First-principles data

Task: estimate the DFT-r2SCAN result for B segregant at the Ti-terminated Cu(111)/TiN(111) coincidence interface (one solute atom per 0.66 nm², matched at 4:3 surface cells, rotated by 30°, TiN strained by -2.4% and -2.4%) (remark: not checked against measurements; an idealized interface, with no sites tried inside the TiN).
Answer: segregation energy from an interstitial site in bulk Cu (negative if bound) (most stable site) -1.38 eV